Calculated properties

ZrV2B2 [Cmmm]
functional: GGA-PBE
crystallographic density Dx: 6.03 g cm⁻³
signed distance to the hull of all other phases (positive above): 164 meV/atom
cohesive energy Ec: 6.42 eV/atom
DOS(EF): 1.03 per eV per atom

Sc(OH)2Br [No. 11]
functional: r2SCAN+rVV10
crystallographic density Dx: 3.90 g cm⁻³
signed distance to the hull of all other phases (positive above): 23 meV/atom
cohesive energy Ec: 4.75 eV/atom

ScV2B6 [No. 191]
functional: GGA-PBE
crystallographic density Dx: 4.61 g cm⁻³
cohesive energy Ec: 6.63 eV/atom
DOS(EF): 0.27 per eV per atom

tolovkite (IrSbS) [No. 198]
functional: r2SCAN+rVV10
crystallographic density Dx: 10.37 g cm⁻³
signed distance to the hull of all other phases (positive above): -119 meV/atom
cohesive energy Ec: 5.09 eV/atom
experimental value: density = 10.45 g/cm³ (pyrite type, 298 K, ordered, X-ray density)

AlW3N6 [C2/m]
functional: r²SCAN
crystallographic density Dx: 11.44 g cm⁻³
cohesive energy Ec: 6.32 eV/atom

LiAsF6 [No. 148]
functional: r2SCAN+U
crystallographic density Dx: 3.52 g cm⁻³
signed distance to the hull of all other phases (positive above): -133 meV/atom

HfZrS4 [No. 10]
functional: r2SCAN+rVV10
crystallographic density Dx: 4.87 g cm⁻³
cohesive energy Ec: 5.96 eV/atom

Ti2PTe2 [No. 166]
functional: r2SCAN+D3
crystallographic density Dx: 5.81 g cm⁻³
signed distance to the hull of all other phases (positive above): -9 meV/atom
DOS(EF): 0.40 per eV per atom

Rb3BAs2 [No. 15]
functional: GGA-PBE
crystallographic density Dx: 3.22 g cm⁻³
signed distance to the hull of all other phases (positive above): -17 meV/atom
cohesive energy Ec: 2.76 eV/atom
experimental value: density = 3.334 g/cm³ (monoclinic, single crystal, X-ray density)

Hg3In2Te4 [C2/c]
functional: r2SCAN+rVV10
crystallographic density Dx: 7.74 g cm⁻³
signed distance to the hull of all other phases (positive above): 83 meV/atom
cohesive energy Ec: 2.16 eV/atom

ThCo2 [No. 191]
functional: r²SCAN
crystallographic density Dx: 10.37 g cm⁻³
signed distance to the hull of all other phases (positive above): 41 meV/atom
cohesive energy Ec: 5.21 eV/atom
DOS(EF): 0.98 per eV per atom

AgVF6 [No. 148]
functional: r2SCAN+rVV10
crystallographic density Dx: 4.79 g cm⁻³
signed distance to the hull of all other phases (positive above): 9 meV/atom
cohesive energy Ec: 4.24 eV/atom

Tl2MnSe4 [No. 82]
functional: r²SCAN
crystallographic density Dx: 6.32 g cm⁻³
cohesive energy Ec: 2.94 eV/atom

Ge5B2O9Te4 [P1]
functional: GGA-PBE
crystallographic density Dx: 2.40 g cm⁻³
signed distance to the hull of all other phases (positive above): 51 meV/atom
cohesive energy Ec: 4.72 eV/atom

Pr2MgPtO6 [No. 14]
functional: r²SCAN
crystallographic density Dx: 8.03 g cm⁻³
signed distance to the hull of all other phases (positive above): -60 meV/atom

RbTlSe [F-43m]
functional: r2SCAN+rVV10
crystallographic density Dx: 5.32 g cm⁻³
cohesive energy Ec: 2.73 eV/atom